bare Cu(111) versus hydroxylated monoclinic ZrO2(-111), with 4.5 bridging OH per nm², initial uptake of HfCl4 after the inhibitor pyridine (100 Pa; a layer with a one-molecule gap in each cell wherever it stays), precursor at 10 Pa / transition-state theory on r²SCAN+rVV10 (no better than guessing on published processes) (remark: this method missed its lab check on sticking probabilities; first steps on ideal surfaces, not a film's selectivity; the limits are for a further step that takes 1 s or no time; this approach missed its lab check on selectivity; uptake on Cu(111) is rough; uptake on ZrO2 may be too high) / lower limit of log10 of the uptake rate on Cu(111) over that on ZrO2 (150 °C): -7.9 / lower limit of log10 of the uptake rate on Cu(111) over that on ZrO2 (250 °C): -9.4 / lower limit of log10 of the uptake rate on Cu(111) over that on ZrO2 (350 °C): -7.2 / upper limit of log10 of the uptake rate on Cu(111) over that on ZrO2 (150 °C): 0.0 / upper limit of log10 of the uptake rate on Cu(111) over that on ZrO2 (250 °C): 0.0 / upper limit of log10 of the uptake rate on Cu(111) over that on ZrO2 (350 °C): 0.0